Calculated properties

When a (1 0 0)-oriented monoclinic O₆Sc₃Zr surface (P2₁/m, monoclinic) is calculated with r²SCAN, the E_surf is 1.54 J/m².
When Ti3CuC2 (P63/mmc) is calculated with GGA-PBEsol, the magnetic moment is 0.00 μB per atom.
We ran r²SCAN on trigonal C₉GdHf₁₆N₃₆V (P3, trigonal) and found that its crystallographic density D_x is 7.81 g/cm³, its energy relative to the most stable decomposition products is 12 meV atom⁻¹ and its cohesion energy is 6.83 eV per atom.
When the (100) surface of Hg2InGaAl2S8 (P-4) is calculated with r2SCAN+rVV10 (remark: about 0.7 eV less on a face of like energy), the semilocal ionisation potential IP = E_vac − E_V is 7.20 eV and the χ (semilocal DFT) is 4.81 eV.
When monoclinic Ag₂As₃Li₄Na₃ (Cc, monoclinic) is calculated with r2SCAN+rVV10, the crystallographic density D_x is 4.41 g/cm³, the energy relative to the most stable decomposition products is 79 meV atom⁻¹ and the cohesion energy is 2.63 eV per atom.
We ran HSEsol on triclinic GeO₃Tl₂ (P-1, triclinic) and found that its theoretical min. direct gap is 2.66 eV, its theoretical E_g (with SOC) is 2.37 eV, its crystallographic density D_x is 7.76 g/cm³ and its energy relative to the most stable decomposition products is 14 meV atom⁻¹.
We ran r²SCAN on tetragonal BP (boron phosphide) (P4₂/mnm, tetragonal) and found that its rigidity modulus is 132 GPa and its elastic modulus (E) is 309 GPa. Experimentally, BP (F-43m) has a shear modulus of 136 GPa and a Young's modulus of 324 GPa.
When tetragonal AgAlTe₄Zn₂ (I-42m, tetragonal) is calculated with HSE06 with spin-orbit coupling where it matters, at 300 K, the hole density-of-states effective mass (HSE06) is 0.53 m0.
We ran r²SCAN on hexagonal IrO₆Sr₂Ta (P6₃/mmc, hexagonal) and found that its mean atomic volume is 13.1 Å3/atom.
When a (0001) slab of trigonal SnS₂ (tin disulfide) (P-3c1, trigonal) is calculated with r2SCAN+rVV10, the ionization potential is 7.16 eV. Experimentally, SnS2 (P-3m1) has an ionisation energy of 6.54 eV.
We ran r2SCAN+U on monoclinic CrNiO₇Se (P2₁, monoclinic) and found that its mean atomic volume is 14.8 Å3/atom.
We ran r²SCAN on a (1 1 6)-oriented tetragonal Al₂Cu₂Sr surface (I4/mmm, tetragonal) and found that its E_surf is 1.10 J/m².
We ran r²SCAN on a (1 0 0)-oriented orthorhombic N₂OZr₂ surface (Fddd, orthorhombic) and found that its ionization potential is 4.31 eV.
When a (1 1 0)-oriented tetragonal SrZn₄ surface (I4/mmm, tetragonal) is calculated with r²SCAN, the E_surf is 0.87 J/m².
We ran r2SCAN+rVV10 on orthorhombic CdHgP₄ (F222, orthorhombic) and found that its magnetic moment is 0.00 μB per atom.
When orthorhombic B₄Bi₂NaTa₁₁ (Pmm2, orthorhombic) is calculated with r²SCAN, the formation enthalpy is -0.39 eV per atom.